formula  space group  method  result
B2 Rh3  Fdd2  DFT (r2SCAN)  states at the Fermi level per eV per atom of its element (Rh 4d) 0.62; states at the Fermi level per eV per atom of its element (B 2p) 0.12
La3GaAl3  C2/m  DFT (r2SCAN)  states at the Fermi level per eV per atom of its element (La 5d) 0.72; states at the Fermi level per eV per atom of its element (La 4f) 0.057; states at the Fermi level per eV per atom of its element (Ga 4s) 0.019; states at the Fermi level per eV per atom of its element (Ga 4p) 0.15; states at the Fermi level per eV per atom of its element (Al 3p) 0.26